First-principles data

| Compound | Functional | Remark | Result |
|---|---|---|---|
| YPb2 on Si(001) | DFT-r2SCAN | - | energy per unit interface area 0.29 J/m² |
| film of RuO2(100) (P42/mnm) on GdGaO3(001) (Pnma) | r2SCAN+rVV10 with HSE06 band edges | this method failed a lab check: a barrier's change between two metals on one substrate; 4f levels left out | Schottky barrier to the conduction band 3.15 eV; Schottky barrier to the valence band 2.67 eV |